Compound & Symmetry & System & Theory & Remark & Result \\
\hline
Hf$_2$Nb$_3$N$_4$ & P$\bar{3}$m1, No. 164 & - & HSE06 & - & density of states within about 0.2 eV of the Fermi energy 0.265 states/eV per atom \\
LaCoH$_6$ & R$\bar{3}$m, No. 166 & biaxially strained by -0.5% in the (0001) plane & rMGGAC & - & calculated lowest direct band-gap energy E$_{dir}$ 2.381 eV \\
In$_4$Al$_3$PAs$_6$ & R3m, No. 160 & - & PBEsol & - & m$_e$* 0.04 m₀ \\
AgAuI$_2$ & P6$_3$/mmc, No. 194 & - & HSE06 & - & calculated lowest direct band-gap energy E$_{dir}$ 2.174 eV \\
Sr$_2$MgIn$_3$ & Cm, No. 8 & - & PBEsol & - & polycrystalline longitudinal elastic wave velocity v$_l$ 3.637 km/s; shear sound speed (polycrystalline) 2.142 km/s; elastic Debye temperature θ$_D$ 229.8 K \\
CaCd$_2$Zn$_2$Te$_5$ & R3m, No. 160 & +1.5% strain applied along the [0001] axis & HSE06 & - & wavenumber of the lowest-lying optical phonon at the Brillouin zone centre (negative if imaginary) 15.14 cm-1 \\
VWGe$_4$ & C2/m, No. 12 & - & r2SCAN+SOC & - & density of states within about 0.4 eV of the Fermi energy 0.342 states/eV per atom \\
Al$_4$RhNi & I422, No. 97 & - & PBEsol & - & ρ(300 K) 15.7 μΩ cm \\
AlB3N4 & Pm & -1.5% uniaxial strain along [001] & r2SCAN+rVV10 & - & a 4.457 Å; b 2.627 Å; c-axis lattice parameter 5.130 Å; density 3.216 g/cm^3; mean nearest-neighbor separation 1.539 Å; shortest N–neighbor distance in the first coordination shell 1.471 Å \\
BaPdInGa & R3m, No. 160 & - & PBEsol & without LO-TO splitting & highest Γ-point phonon frequency 176 cm-1 \\
purple plague (AuAl$_2$) & - & biaxially strained by -1.2% in the (001) plane & r2SCAN & without LO-TO splitting & highest Γ-point phonon frequency 276 cm-1 \\
RbKAuAs & P21/m & -2.25% biaxial strain in the (010) plane, other dimensions held & r2SCAN & without LO-TO splitting & highest Γ-point phonon frequency 216 cm-1 \\